Relaxed structures from a DFT study of interstitial Mn in GaAl7N8 (Cm)

They can include metastable forms and reference structures, such as a clean host or a free molecule. Learned potentials proposed many of the starting structures, and made any amorphous part.

A periodic cell (Al28Ga4MnN32, charge +3, atomic moments summing to 1.9 μB), relaxed in r2SCAN with forces of up to 0.16 eV/Å left:
65
Lattice="-5.0094 -6.2314 -5.3961 5.0094 -6.2314 5.3961 -5.0098 -6.2314 5.3975" pbc="T T T"
Al -5.005 -7.789 -2.676
Al -2.453 -9.342 -1.764
N -4.412 -6.262 -1.755
Al -2.512 -6.262 -1.787
Al -2.454 -3.181 -1.766
N -4.342 -9.262 -1.747
N -6.939 -12.494 0.05
Ga -0.043 -12.496 0.043
N -7.015 -9.374 0.016
N -1.902 -9.38 0.027
Al -0.017 -9.39 0.018
Ga -5.06 -9.346 0.049
N -1.903 -3.142 0.025
Al -0.018 -3.135 0.021
N -1.899 -6.261 0.089
N -4.414 -10.951 0.882
Al -7.532 -10.939 0.947
Al -2.519 -10.933 0.904
N 0.601 -10.897 0.949
Al -2.581 -7.889 0.886
Al -2.584 -4.633 0.884
N 0.602 -1.628 0.95
N -4.435 -7.776 0.968
N 0.527 -7.769 0.97
N 0.526 -4.757 0.97
Mn -0.793 -6.262 1.82
Al -5.006 -10.908 2.65
Al -5.006 -14.076 2.651
N -1.888 -14.079 2.697
N -6.891 -14.034 2.733
N -6.891 -10.953 2.732
Al 0.003 -10.967 2.721
N -1.889 -10.909 2.696
Al -5.05 -7.815 2.738
N -1.843 -7.75 2.696
N -1.843 -4.776 2.692
Al 0.138 -8.007 2.848
Al 0.145 -4.518 2.849
N -4.321 -12.492 3.402
N 0.52 -6.262 3.544
N -4.421 -15.61 3.607
Al -2.526 -15.595 3.61
Al -2.433 -12.494 3.555
N 0.667 -9.493 3.648
N -4.422 -9.378 3.611
Al -2.526 -9.393 3.609
N -4.44 -6.262 3.597
Al 2.499 -6.263 3.605
Al -2.594 -6.263 3.724
Ga -4.867 -12.494 5.12
N -1.95 -12.494 5.396
Al -0.028 -12.495 5.425
N -2.006 -9.382 5.412
Ga -0.051 -9.408 5.444
Al -0.039 -6.263 5.424
N 3.015 -6.261 5.402
Al -2.512 -14.035 6.32
Al -2.512 -10.952 6.32
Al -2.522 -7.818 6.344
N 0.596 -7.804 6.28
Al 2.491 -7.821 6.301
N 0.573 -10.979 6.363
N -1.953 -14.059 8.118
N -1.956 -10.928 8.117
Al -0.043 -10.941 8.133

A periodic cell (Al28Ga4MnN32, charge +3, atomic moments summing to 1.9 μB), relaxed in r2SCAN with forces of up to 0.12 eV/Å left:
65
Lattice="-5.0094 -6.2314 -5.3961 5.0094 -6.2314 5.3961 -5.0098 -6.2314 5.3975" pbc="T T T"
Al -4.969 -7.812 -2.707
N -4.345 -9.336 -1.851
Al -7.509 -9.368 -1.814
Al -2.461 -9.311 -1.752
N -4.445 -6.244 -1.794
Al -2.541 -6.231 -1.816
N -1.956 -12.444 0.046
Ga -0.009 -12.445 -0.007
N -6.957 -9.323 -0.022
Ga -5.013 -9.33 -0.029
N -1.899 -9.319 0.046
Ga -0.059 -6.257 0.002
N -1.974 -6.211 -0.028
N -1.997 -3.103 -0.018
Al -0.127 -3.023 0.05
N 0.68 -4.6 0.826
Al -7.533 -10.893 0.856
N -4.419 -10.915 0.9
Al -2.538 -10.872 0.905
N 0.599 -10.858 0.903
Al -2.523 -7.764 0.896
N 0.653 -7.79 0.876
N -4.421 -7.746 0.927
Al -2.518 -4.673 0.905
N 0.607 -1.566 0.915
N -1.854 -14.104 2.646
Al -5.145 -10.903 2.592
N -1.803 -7.667 2.629
Al 0.098 -7.645 2.623
N -6.895 -13.995 2.696
Al -5.003 -13.992 2.707
Al 0.061 -10.962 2.664
N -7.009 -10.895 2.677
Al -4.99 -7.788 2.711
N -1.87 -4.659 2.671
Al 0.025 -4.631 2.692
N -1.924 -10.909 2.758
Al -2.372 -12.624 3.504
N 0.434 -9.306 3.546
Al -1.718 -9.204 3.529
N -4.398 -15.538 3.599
N -4.32 -12.356 3.565
N -4.502 -9.43 3.643
Al 2.457 -9.329 3.571
N -4.363 -6.245 3.569
Al -2.474 -6.204 3.585
N 0.647 -6.168 3.578
Al 2.535 -6.217 3.647
Mn -3.31 -10.68 4.374
Al -5.005 -15.558 5.398
N -1.948 -12.367 5.358
Al 0.01 -12.444 5.404
N -1.98 -9.385 5.39
N -1.897 -6.227 5.379
Al 0.001 -6.201 5.366
Ga 0.073 -9.34 5.492
Al -2.485 -14.004 6.282
N 0.597 -10.938 6.348
Al -2.522 -7.756 6.293
Al 2.483 -7.774 6.289
N 0.596 -7.718 6.323
Al -2.389 -10.896 6.511
N -1.91 -14.008 8.102
N -1.833 -10.889 8.215
Al 0.051 -10.899 8.153

A periodic cell (Al28Ga4MnN32, charge +1), relaxed in r2SCAN with forces of up to 0.25 eV/Å left:
65
Lattice="-5.0094 -6.2314 -5.3961 5.0094 -6.2314 5.3961 -5.0098 -6.2314 5.3975" pbc="T T T"
Al -4.935 -7.96 -2.626
N -4.467 -6.236 -1.863
N -4.341 -9.447 -1.808
Al -2.454 -9.379 -1.813
Al -2.528 -6.236 -1.835
Al -2.454 -3.091 -1.814
N -6.988 -9.363 -0.023
Ga -5.033 -9.381 -0.001
N -1.898 -9.349 -0.019
N -1.976 -6.237 -0.036
N -1.898 -3.124 -0.02
N -4.407 -10.952 0.921
Al -7.529 -10.92 0.889
Al -2.528 -10.881 0.868
N 0.569 -10.895 0.918
N -4.402 -7.774 0.859
Al -2.507 -7.799 0.868
N 0.609 -7.823 0.898
Al -2.507 -4.674 0.867
N 0.608 -4.649 0.899
N 0.569 -1.578 0.918
Mn -0.807 -12.468 1.766
Al -5.006 -7.81 2.627
N -1.878 -14.055 2.698
N -6.931 -14.027 2.683
Al -5.023 -14.018 2.695
N -6.932 -10.908 2.684
Al -5.024 -10.917 2.69
N -1.878 -10.879 2.699
N -1.889 -7.805 2.662
Al 0.004 -7.769 2.672
N -1.89 -4.668 2.662
Al 0.004 -4.705 2.673
Al 0.074 -10.743 2.771
N -4.329 -6.237 3.408
N -4.395 -12.466 3.543
Al -2.44 -6.237 3.54
N -4.429 -15.593 3.57
Al -2.525 -15.598 3.569
Al -2.515 -12.468 3.608
N -4.429 -9.345 3.569
Al -2.526 -9.337 3.572
N 0.669 -9.257 3.588
N 0.585 -6.237 3.581
Al 2.489 -6.236 3.552
Ga -4.928 -6.234 5.142
N 3.051 -6.234 5.34
Al -5.016 -15.577 5.38
Ga -5.029 -12.467 5.374
N -1.914 -12.467 5.385
Al -0.018 -12.467 5.366
Al -5.016 -9.357 5.38
N -1.979 -9.341 5.375
Ga -0.024 -9.321 5.396
N -1.924 -6.236 5.37
Al 0 -6.239 5.384
Al -2.511 -14.023 6.277
Al -2.511 -10.913 6.278
N 0.608 -10.929 6.256
Al -2.522 -7.784 6.285
N 0.602 -7.754 6.322
Al 2.482 -7.822 6.262
Al 0.003 -10.896 8.022
N -1.885 -14.013 8.063
N -1.885 -10.921 8.064

A periodic cell (Al28Ga4MnN32, charge -2, atomic moments summing to 2.4 μB), relaxed in r2SCAN with forces of up to 0.26 eV/Å left:
65
Lattice="-5.0094 -6.2314 -5.3961 5.0094 -6.2314 5.3961 -5.0098 -6.2314 5.3975" pbc="T T T"
Al -4.975 -7.808 -2.74
N -4.261 -9.338 -2.13
Al -2.399 -9.376 -1.824
Al -7.499 -9.345 -1.84
N -4.38 -6.255 -1.827
Al -2.48 -6.274 -1.82
Al -2.439 -3.13 -1.826
Mn -4.121 -10.689 -0.723
N -7.193 -9.276 -0.024
N -1.787 -9.327 0.014
Al -4.984 -6.225 -0.036
N -1.931 -6.245 -0.025
N -1.861 -3.139 -0.022
Ga -5.244 -9.248 0.475
Al -2.35 -10.972 0.902
Al -7.466 -10.902 0.89
N 0.653 -10.905 0.909
Al -2.47 -7.808 0.888
N 0.604 -7.806 0.936
Al -2.492 -4.69 0.854
N 0.633 -4.689 0.868
N 0.654 -1.602 0.881
N -4.323 -7.588 0.975
N -4.1 -11.46 1.146
Al -4.968 -10.912 2.648
Al -0.036 -4.675 2.612
N -6.836 -14.027 2.678
Al -4.951 -14.031 2.675
N -1.876 -14.025 2.666
N -6.9 -10.949 2.704
N -1.796 -10.905 2.724
Al 0.074 -10.927 2.685
Al -4.98 -7.817 2.695
N -1.862 -7.811 2.701
Al 0.031 -7.818 2.698
N -1.919 -4.687 2.65
N -4.395 -15.604 3.55
N 0.678 -9.373 3.532
N -4.329 -6.247 3.537
N -4.365 -12.499 3.594
Al -2.48 -12.463 3.56
N -4.357 -9.363 3.617
Al -2.472 -9.37 3.579
Al -2.454 -6.25 3.579
N 0.631 -6.292 3.567
Al 2.563 -6.219 3.59
Al -4.896 -15.582 5.384
Ga -5.009 -12.491 5.373
N -1.881 -12.464 5.371
Al -4.966 -9.368 5.392
N -1.933 -9.369 5.379
Ga 0.012 -9.409 5.351
Al -0.025 -6.373 5.444
Ga -4.918 -6.258 5.359
N -1.914 -6.277 5.402
N 3.197 -6.305 5.356
Al -2.541 -13.967 6.311
Al -2.485 -10.923 6.283
N 0.647 -10.95 6.266
N 0.641 -7.899 6.286
Al -2.489 -7.829 6.309
Al 2.531 -7.798 6.266
N -1.803 -10.943 8.031
Al 0.07 -10.937 8.05
N -1.879 -14.013 8.092

A periodic cell (Al28Ga4MnN32, atomic moments summing to 2.7 μB), relaxed in r2SCAN with forces of up to 0.19 eV/Å left:
65
Lattice="-5.0094 -6.2314 -5.3961 5.0094 -6.2314 5.3961 -5.0098 -6.2314 5.3975" pbc="T T T"
Al -5.045 -7.764 -2.709
N -4.354 -9.3 -1.905
Al -2.479 -9.322 -1.82
N -4.456 -6.211 -1.804
Al -2.556 -6.21 -1.816
Mn -6.208 -10.748 -0.83
N -6.963 -12.506 0.041
Al -4.974 -12.506 0.044
N -1.99 -12.443 -0.01
Ga -0.044 -12.446 -0.009
N -1.935 -9.319 0.003
Al -0.007 -9.315 0.003
N -7.229 -9.248 0.036
Ga -4.853 -9.238 0.041
N -1.996 -6.203 -0.028
Ga -0.055 -6.199 -0.028
N -1.931 -3.085 -0.021
Al -0.032 -3.086 -0.026
Al -2.493 -10.887 0.92
N 0.513 -10.866 0.942
N 0.526 -7.763 0.932
N -4.391 -7.677 0.945
Al -2.494 -7.748 0.906
Al -2.552 -4.64 0.859
N 0.605 -4.617 0.853
N 0.561 -1.57 0.906
Al -7.638 -10.869 0.984
N -4.367 -10.949 0.964
N -1.944 -4.642 2.602
Al 0.03 -4.637 2.6
N -6.941 -13.984 2.695
Al -5.061 -13.985 2.689
N -1.934 -13.976 2.686
N -6.947 -10.879 2.721
Al -5.043 -10.883 2.701
N -1.932 -10.872 2.722
Al -0.052 -10.88 2.723
Al -5.056 -7.753 2.703
N -1.935 -7.777 2.701
Al -0.042 -7.76 2.712
N -4.513 -15.549 3.57
Al -2.637 -15.478 3.556
N -4.423 -12.446 3.55
Al -2.53 -12.432 3.596
N -4.455 -9.312 3.577
Al -2.554 -9.322 3.593
N 0.591 -9.32 3.551
Al 2.485 -9.307 3.585
N -4.433 -6.201 3.554
Al -2.562 -6.239 3.569
N 0.573 -6.207 3.584
Al 2.473 -6.199 3.588
N -1.937 -12.432 5.394
Al -0.039 -12.427 5.386
N -1.991 -9.324 5.389
Ga -0.047 -9.325 5.38
Al -2.591 -13.95 6.32
Al -2.521 -10.881 6.282
N 0.567 -10.908 6.294
Al -2.558 -7.784 6.308
N 0.609 -7.78 6.33
Al 2.494 -7.775 6.29
N -1.934 -13.978 8.096
N -1.927 -10.891 8.079
Al -0.034 -10.886 8.074

A periodic cell (Al28Ga4MnN32, charge +2, atomic moments summing to 0.9 μB), relaxed in r2SCAN with forces of up to 0.23 eV/Å left:
65
Lattice="-5.0094 -6.2314 -5.3961 5.0094 -6.2314 5.3961 -5.0098 -6.2314 5.3975" pbc="T T T"
Al -4.935 -7.989 -2.594
N -4.512 -6.25 -1.86
N -4.375 -9.471 -1.777
Al -2.487 -9.393 -1.791
Al -2.553 -6.25 -1.815
Al -2.486 -3.107 -1.788
N -1.961 -12.48 0.04
N -7.031 -9.368 -0.002
Ga -5.079 -9.393 0.025
N -1.929 -9.358 0
Al -0.038 -9.352 -0.001
N -2.019 -6.25 -0.016
Ga -0.064 -6.247 0.009
N -1.928 -3.142 0.003
Al -0.037 -3.147 0
N -4.456 -10.964 0.944
Al -7.557 -10.932 0.905
Al -2.591 -10.859 0.877
N 0.521 -10.928 0.943
N -4.438 -7.79 0.874
Al -2.543 -7.81 0.887
N 0.573 -7.837 0.926
Al -2.543 -4.692 0.889
N 0.575 -4.66 0.927
N 0.521 -1.571 0.942
Mn -0.825 -12.481 1.789
Al -5.036 -7.828 2.642
N -6.978 -14.042 2.7
Al -5.069 -14.03 2.715
N -1.897 -14.017 2.694
N -6.978 -10.919 2.701
Al -5.069 -10.931 2.715
N -1.898 -10.944 2.693
N -1.919 -7.825 2.681
Al -0.025 -7.774 2.7
N -1.92 -4.671 2.683
Al -0.027 -4.724 2.699
Al 0.073 -10.742 2.802
N -4.359 -6.249 3.412
Al -2.469 -6.249 3.549
N -4.455 -15.597 3.587
Al -2.556 -15.605 3.59
N -4.446 -12.481 3.572
N -4.454 -9.364 3.587
Al -2.555 -9.355 3.588
N 0.635 -9.26 3.618
Al 2.466 -6.251 3.592
N 0.564 -6.248 3.62
Al -2.582 -12.48 3.671
Ga -4.911 -6.25 5.145
N -1.951 -12.483 5.42
Al -0.058 -12.482 5.395
N -2.021 -9.362 5.392
Ga -0.069 -9.341 5.419
N -1.972 -6.25 5.384
Al -0.051 -6.25 5.409
Al -2.549 -14.035 6.316
Al -2.547 -10.929 6.314
N 0.571 -10.943 6.271
Al 2.418 -7.871 6.274
Al -2.548 -7.8 6.301
N 0.553 -7.769 6.339
Al -0.028 -10.902 8.039
N -1.914 -14.025 8.104
N -1.915 -10.939 8.103

A periodic cell (Al28Ga4MnN32, charge +4, atomic moments summing to 2.8 μB), relaxed in r2SCAN with forces of up to 0.22 eV/Å left:
65
Lattice="-5.0094 -6.2314 -5.3961 5.0094 -6.2314 5.3961 -5.0098 -6.2314 5.3975" pbc="T T T"
Al -4.952 -7.786 -2.63
Al -2.315 -3.295 -1.865
N -4.361 -9.367 -1.823
Al -2.472 -9.323 -1.814
Al -2.496 -6.259 -1.814
N -4.394 -6.192 -1.791
Al -7.479 -9.338 -1.739
N -1.9 -9.356 -0.021
Ga -5.024 -9.334 -0.002
N -1.945 -6.223 -0.024
N -1.934 -3.047 -0.022
Ga -9.929 -12.463 0.098
Al -5.165 -12.356 0.058
N -6.969 -9.326 0.06
Al -2.53 -7.79 0.85
Al -7.544 -10.885 0.901
N -4.406 -10.922 0.914
Al -2.529 -10.879 0.89
N 0.588 -10.837 0.929
N -4.418 -7.751 0.912
N 0.586 -7.807 0.897
Al -2.476 -4.681 0.893
N 0.592 -4.645 0.928
N 0.588 -1.599 0.955
N -6.861 -10.996 2.645
Al -0.164 -7.79 2.566
N -6.872 -14.01 2.665
Al -4.983 -13.984 2.711
Al -4.966 -10.939 2.687
N -1.882 -10.885 2.69
Al 0.005 -10.894 2.704
Al -4.938 -7.853 2.671
N -2.014 -7.787 2.678
N -1.905 -4.672 2.715
Al 0.019 -4.661 2.703
N -1.827 -14.01 2.826
N -4.338 -12.459 3.54
N -4.583 -6.193 3.548
N -4.355 -15.518 3.578
Al -2.457 -12.432 3.649
N -4.456 -9.37 3.604
Al -2.549 -9.358 3.577
N 0.715 -9.203 3.588
N 0.507 -6.334 3.649
Al -2.558 -6.219 3.574
Mn 1.634 -7.599 4.4
Al -5.015 -15.553 5.364
Ga -5.014 -12.453 5.362
Al 0.004 -12.453 5.403
N -1.897 -12.441 5.448
Ga -0.086 -9.41 5.412
Al -4.985 -9.345 5.411
N -1.983 -9.33 5.366
N 3 -6.303 5.353
N -2.011 -6.22 5.382
N 0.704 -7.721 6.176
Al -2.547 -13.986 6.307
Al -2.525 -10.891 6.292
N 0.66 -10.913 6.275
Al -2.525 -7.793 6.305
Al 2.679 -7.812 6.513
N -1.797 -10.777 8.017
Al 0.105 -10.756 8.018
N -1.958 -14.011 8.197
Al -1.674 -12.303 8.916

A periodic cell (Al28Ga4MnN32, charge +4, atomic moments summing to 2.8 μB), relaxed in r2SCAN with forces of up to 0.22 eV/Å left:
65
Lattice="-5.0094 -6.2314 -5.3961 5.0094 -6.2314 5.3961 -5.0098 -6.2314 5.3975" pbc="T T T"
Al -4.968 -7.775 -2.674
N -4.321 -9.316 -1.859
N -4.359 -6.232 -1.818
Al -2.441 -9.353 -1.736
Al -2.47 -6.199 -1.738
Al -4.959 -12.458 0.004
Ga -0.102 -12.333 0.049
N -6.943 -9.341 -0.016
Ga -5.004 -9.33 -0.036
Al -4.991 -6.219 -0.025
Ga 0.007 -6.229 0.013
Al -0.079 -3.2 0.048
N -1.924 -3.089 -0.031
N -1.884 -9.346 0.059
N -1.939 -6.209 0.057
N 0.725 -1.572 0.8
Al -7.498 -10.873 0.908
N -4.409 -10.917 0.919
Al -2.518 -10.908 0.876
N 0.651 -10.854 0.918
Al -2.518 -7.782 0.896
N 0.606 -7.805 0.936
N -4.391 -7.747 0.891
Al -2.512 -4.635 0.877
N 0.647 -4.638 0.913
N -1.821 -11.01 2.622
Al -5.094 -7.771 2.575
N -1.821 -4.533 2.624
N -1.847 -14.012 2.659
N -6.874 -10.889 2.709
Al -4.989 -10.925 2.691
Al 0.073 -10.932 2.685
Al 0.042 -7.779 2.708
Al 0.075 -4.612 2.679
Al -4.925 -14.004 2.772
N -1.954 -7.783 2.8
N -6.812 -14.002 2.86
Al -2.283 -9.538 3.481
Al -2.237 -6.021 3.479
N -4.372 -15.588 3.619
Al -2.477 -15.527 3.588
Al -2.449 -12.49 3.59
N -4.337 -12.422 3.583
N 0.591 -9.348 3.558
Al 2.5 -9.33 3.57
N -4.309 -9.231 3.646
N -4.272 -6.313 3.607
N 0.551 -6.202 3.59
Al 2.476 -6.218 3.561
Mn -3.345 -7.767 4.506
Al -4.988 -15.555 5.416
N -1.879 -12.44 5.384
N -2.002 -9.253 5.353
Ga 0.05 -9.327 5.4
N -1.951 -6.299 5.361
N 3.025 -6.232 5.359
Al -2.509 -14.003 6.27
Al -2.492 -10.914 6.301
N 0.605 -10.925 6.32
Al 2.495 -7.781 6.295
N 0.586 -7.746 6.345
Al -2.259 -7.777 6.547
N -1.925 -14.002 8.077
N -1.864 -10.899 8.1
Al 0.026 -10.867 8.094

A periodic cell (Al28Ga4MnN32, charge +3, net moment 2 μB), relaxed in HSE06:
65
Lattice="-5.0094 -6.2314 -5.3961 5.0094 -6.2314 5.3961 -5.0098 -6.2314 5.3975" pbc="T T T"
Al -4.853 -7.577 -2.591
N -4.476 -9.359 -1.957
Al -2.491 -9.359 -1.823
Al -2.458 -6.201 -1.793
Al -2.456 -3.127 -1.807
N -4.357 -6.117 -1.729
N -6.974 -9.359 0.013
Ga -5.046 -9.359 -0.014
N -1.926 -9.358 -0.027
Al -0.013 -9.359 0.011
Ga -0.01 -6.26 -0.009
N -1.938 -6.248 -0.005
N -1.816 -3.127 0.102
N -4.396 -10.953 0.855
Al -7.513 -10.918 0.918
Al -2.501 -10.905 0.879
N 0.616 -10.894 0.922
N -4.396 -7.765 0.855
Al -2.501 -7.812 0.88
N 0.616 -7.823 0.923
Al -2.577 -4.764 0.878
N 0.549 -4.593 0.956
N 0.55 -1.66 0.954
Mn -0.764 -3.126 1.769
Al -4.981 -10.938 2.633
Al -4.981 -7.78 2.632
N -1.822 -14.098 2.664
N -6.954 -14.016 2.7
Al -5.038 -14.035 2.723
N -6.87 -10.904 2.708
N -1.872 -10.933 2.672
Al 0.021 -10.871 2.698
N -1.872 -7.785 2.673
Al 0.021 -7.848 2.698
N -1.822 -4.621 2.665
Al 0.155 -4.91 2.808
N -4.342 -9.359 3.44
Al -2.447 -9.359 3.523
N -4.444 -15.591 3.607
N -4.371 -12.476 3.553
Al -2.48 -12.462 3.59
N 0.66 -9.359 3.595
Al -2.48 -6.255 3.59
Al 2.552 -6.285 3.603
N -4.371 -6.242 3.552
Al -2.578 -15.591 3.669
N 0.653 -6.371 3.668
Al -4.792 -9.358 5.158
N -1.927 -12.471 5.392
Al -0.021 -12.446 5.425
N -2.001 -9.359 5.367
Ga -0.028 -9.359 5.399
Al -0.021 -6.272 5.426
N -1.927 -6.246 5.391
N 3.072 -6.237 5.392
Ga 5 -6.226 5.386
Al -2.504 -14.031 6.314
Al -2.494 -10.913 6.297
N 0.581 -10.932 6.346
Al -2.493 -7.804 6.297
N 0.579 -7.786 6.346
Al 2.43 -7.721 6.272
N -1.861 -14.045 8.103
N -1.945 -10.934 8.096
Al -0.029 -10.914 8.118

A periodic cell (Al28Ga4MnN32, charge +2, net moment 1 μB), relaxed in HSE06:
65
Lattice="-5.0094 -6.2314 -5.3961 5.0094 -6.2314 5.3961 -5.0098 -6.2314 5.3975" pbc="T T T"
Al -4.875 -7.616 -2.593
N -4.443 -9.359 -1.903
Al -2.492 -9.359 -1.814
Al -2.462 -6.209 -1.796
Al -2.466 -3.127 -1.804
N -4.362 -6.136 -1.742
N -6.968 -9.359 0.014
Ga -5.032 -9.359 -0.01
N -1.918 -9.359 -0.017
Al -0.007 -9.359 0.01
N -1.937 -6.249 -0.005
N -1.853 -3.127 0.035
N -4.393 -10.956 0.868
Al -7.51 -10.92 0.913
Al -2.498 -10.91 0.885
N 0.618 -10.893 0.919
N -4.393 -7.762 0.868
Al -2.498 -7.808 0.885
N 0.618 -7.825 0.919
Al -2.549 -4.738 0.874
N 0.561 -4.609 0.939
N 0.561 -1.646 0.939
Mn -0.767 -3.127 1.791
Al -4.985 -10.938 2.641
Al -4.985 -7.78 2.641
N -1.85 -14.069 2.684
N -6.941 -14.02 2.698
Al -5.027 -14.035 2.714
N -6.877 -10.908 2.701
N -1.876 -10.929 2.679
Al 0.018 -10.879 2.694
N -1.876 -7.789 2.678
Al 0.018 -7.839 2.694
N -1.85 -4.649 2.684
Al 0.134 -4.87 2.803
N -4.352 -9.359 3.457
Al -2.456 -9.359 3.538
N -4.438 -15.59 3.606
N -4.375 -12.476 3.552
Al -2.481 -12.471 3.587
N 0.647 -9.359 3.579
Al 2.547 -6.277 3.6
N -4.375 -6.242 3.552
Al -2.481 -6.246 3.587
Al -2.564 -15.59 3.661
N 0.647 -6.351 3.654
Al -4.859 -9.359 5.173
Ga -5.014 -12.483 5.389
N -1.92 -12.469 5.393
Al -0.013 -12.446 5.422
N -1.986 -9.359 5.373
Ga -0.018 -9.359 5.396
Al -0.012 -6.272 5.422
N -1.92 -6.249 5.393
N 3.072 -6.237 5.391
Al -2.501 -14.029 6.309
Al -2.504 -10.912 6.296
N 0.594 -10.932 6.338
Al -2.504 -7.805 6.296
N 0.594 -7.785 6.338
Al 2.461 -7.748 6.27
N -1.867 -14.041 8.097
N -1.932 -10.929 8.095
Al -0.018 -10.914 8.11
Ga -0.005 -12.466 10.786

A periodic cell (Al28Ga4MnN32, charge +1), relaxed in HSE06:
65
Lattice="-5.0094 -6.2314 -5.3961 5.0094 -6.2314 5.3961 -5.0098 -6.2314 5.3975" pbc="T T T"
Ga -5.006 -6.234 -5.392
Al -4.908 -7.622 -2.592
N -4.419 -9.348 -1.872
Al -2.489 -9.348 -1.803
Al -2.456 -6.202 -1.79
Al -2.467 -3.116 -1.808
N -4.353 -6.135 -1.742
Al -5.002 -12.495 0.032
N -1.933 -12.462 0.006
N -6.958 -9.348 0.013
Ga -5.018 -9.348 -0.006
N -1.903 -9.348 -0.004
N -1.933 -6.233 0.006
Ga 0.004 -6.23 0.004
N -1.864 -3.116 -0.021
Al -7.5 -10.911 0.909
N -4.383 -10.946 0.886
Al -2.488 -10.903 0.897
N 0.626 -10.88 0.922
N -4.383 -7.75 0.886
Al -2.488 -7.793 0.897
N 0.626 -7.816 0.922
Al -2.509 -4.696 0.898
N 0.582 -4.613 0.941
N 0.582 -1.62 0.941
Mn -0.775 -3.116 1.801
N -6.918 -14.012 2.71
Al -5.004 -14.024 2.72
N -1.86 -14.005 2.724
N -6.875 -10.9 2.695
Al -4.982 -10.922 2.658
N -1.871 -10.909 2.69
Al 0.024 -10.875 2.699
Al -4.982 -7.774 2.658
N -1.871 -7.786 2.69
Al 0.024 -7.821 2.699
N -1.861 -4.69 2.724
Al 0.102 -4.842 2.804
N -4.347 -9.348 3.482
N -4.413 -15.579 3.609
Al -2.524 -15.579 3.633
N -4.375 -12.458 3.563
Al -2.478 -12.454 3.6
Al -2.453 -9.348 3.56
N 0.644 -9.348 3.573
Al 2.553 -6.262 3.607
N -4.375 -6.237 3.563
Al -2.478 -6.241 3.6
N 0.656 -6.329 3.654
Al -4.9 -9.348 5.202
Al -5 -15.579 5.407
N -1.904 -12.45 5.406
Al 0.007 -12.432 5.428
N -1.962 -9.348 5.388
Ga 0.003 -9.348 5.402
N -1.904 -6.246 5.406
Al -2.49 -14.016 6.305
Al -2.502 -10.899 6.31
N 0.62 -10.919 6.344
Al -2.502 -7.796 6.31
N 0.62 -7.777 6.344
Al 2.5 -7.768 6.294
N -1.865 -14.027 8.092
N -1.908 -10.915 8.106
Al 0.005 -10.903 8.116

A periodic cell (Al28Ga4MnN32, net moment 3 μB), relaxed in HSE06 with forces of up to 0.13 eV/Å left:
65
Lattice="-5.0094 -6.2314 -5.3961 5.0094 -6.2314 5.3961 -5.0098 -6.2314 5.3975" pbc="T T T"
Al -4.974 -7.784 -2.671
Al -2.328 -3.14 -1.884
N -4.367 -9.348 -1.835
Al -2.472 -9.347 -1.801
N -4.401 -6.209 -1.801
Al -2.499 -6.223 -1.812
N -6.94 -12.453 0.014
N -1.908 -12.446 0
N -6.965 -9.347 0.004
Ga -5.018 -9.331 -0.012
N -1.884 -9.341 -0.007
Al -5.006 -6.263 0.001
N -1.971 -6.221 -0.012
N -1.856 -3.133 0.013
Al -5.069 -12.369 0.059
N 0.609 -7.775 0.821
Al -7.528 -10.895 0.908
N -4.371 -10.876 0.91
Al -2.479 -10.892 0.898
N 0.615 -10.891 0.867
N -4.386 -7.771 0.894
Al -2.515 -7.792 0.867
Al -2.502 -4.663 0.907
N 0.606 -1.583 0.941
N 0.571 -4.667 0.95
Al -0.071 -7.775 2.536
Al 0.035 -10.894 2.65
N -6.891 -14.015 2.706
Al -4.979 -13.983 2.733
N -6.837 -10.952 2.668
Al -4.954 -10.905 2.687
N -1.876 -10.888 2.704
Al -4.955 -7.776 2.68
N -1.939 -7.79 2.664
N -1.902 -4.667 2.714
Al -0.008 -4.667 2.718
N -1.848 -14.02 2.759
N 0.805 -9.324 3.174
N -4.407 -15.578 3.582
Al -2.507 -15.578 3.602
N -4.356 -12.429 3.579
Al -2.467 -12.447 3.609
N -4.415 -9.341 3.595
Al -2.51 -9.345 3.594
N -4.356 -6.251 3.576
Al -2.477 -6.232 3.597
N 0.605 -6.227 3.587
Al 2.544 -6.228 3.592
Mn 0.941 -8.116 4.612
Al -4.991 -15.577 5.377
N -1.898 -12.461 5.408
Ga -5.041 -12.43 5.362
Al -4.964 -9.357 5.416
Ga -4.985 -6.243 5.387
N -2.133 -9.408 5.455
Ga -0.254 -9.575 5.59
Al -2.505 -14.018 6.299
Al -2.518 -7.778 6.322
Al -2.579 -10.975 6.351
N 0.61 -11.042 6.398
Al 2.631 -7.762 6.37
N 0.725 -7.561 6.447
N -1.821 -13.984 8.063
N -1.885 -10.908 8.109
Al 0.013 -10.939 8.152
